DFT results

Within PET-OMat-S (machine-learned potential), bridgmanite (MgSiO₃) [Pnma, #62] (at 2.5 GPa) is found to have a relative enthalpy ΔH vs. the Cm polymorph of -160.2 meV atom⁻¹. Bi₂TiFeO₆ [Amm2, #38] (-4.5% biaxial strain in the (001) plane, other dimensions held) was studied in PBE, where its average nearest-neighbor distance ⟨dNN⟩ equals 1.924 angstrom, its minimum first-shell coordination distance d_min of Ti equals 1.813 angstrom and its longest Ti–X distance (X = first-shell neighbor) equals 1.857 angstrom.